Computed values

HSE gives hexagonal VMo3N4 (P-6m2) (under +2.4% shear between [0001] and [1-100]) a calculated band gap of 0.00 eV.

AK13 predicts that rhombohedral ZnAlSbTe (R3m) (uniaxial [1-100] strain of +2%, laterally clamped) has a calculated band gap of 2.02 eV.

HSE predicts that orthorhombic Hf2TiCoV4Ge4 (Amm2) has a calculated band gap of 0.00 eV.

GGA-PBEsol gives WNi2 (Immm) (on the lattice of WPt2) a calculated band gap of 0.00 eV.